DFT results

| Formula | Symmetry | Functional | Result |
|---|---|---|---|
| In₃P | #166 | r2SCAN+rVV10 | heat of formation -0.1 eV atom⁻¹ |
| RbMn₃O₈ | #12 | r2SCAN+U | E_above_hull 218 meV per atom; mass density 3.62 g/cc |
| SrNiPdSi2 | I-4m2 | r2SCAN meta-GGA | nearest-neighbour Ni–Si distance 2.40 angstrom; nearest-neighbour Pd–Si distance 2.40 angstrom; nearest-neighbour Sr–Si distance 3.25 angstrom |
| Ta₃Nb₄W₂ | #12 | r2SCAN meta-GGA | hyperbolic window width 0.00 eV; absorptive part ε2 of the interband dielectric function averaged from 800 to 2500 nm 26 |
| Sr₄ZnRe₂O₁₂ | #166 | r2SCAN meta-GGA | me* (∥ ab) 1.6 m_e; electron effective mass along [001] 3.9 m_e |
| La₃Zn₂Ga₃ | #63 | r2SCAN meta-GGA | absorptive part of the interband relative permittivity at 3 eV 13; absorptive part of the interband relative permittivity at 5 eV 7.7 |
| Rb₂LiLuSb₂ | #72 | r2SCAN+rVV10 | mean atoms-in-molecules (AIM) basin volume for Rb 32.5 Å3; mean atoms-in-molecules (AIM) basin volume for Li 4.5 Å3; mean atoms-in-molecules (AIM) basin volume for Lu 18.9 Å3; mean atoms-in-molecules (AIM) basin volume for Sb 61.9 Å3 |
| C₁₂H₁₂CaN₂O₈ | #14 | r2SCAN+rVV10 | elastic modulus c46 6.4 GPa |